| Compound | Symmetry | Method | Result |
|---|---|---|---|
| tetragonal ZrGeSb | P4/nmm, no. 129 | r2SCAN+rVV10 | ΔH<sub>f</sub> -0.68 eV atom⁻¹ |
| cubic NaH(100) on a hexagonal CaIn<sub>2</sub>P<sub>2</sub>(0001) substrate | - | r2SCAN+rVV10 | work of separation 0.746 J m⁻²; shortest nearest-neighbor distance across the interface 1.82 angstrom; interface dipole -2.15 eV |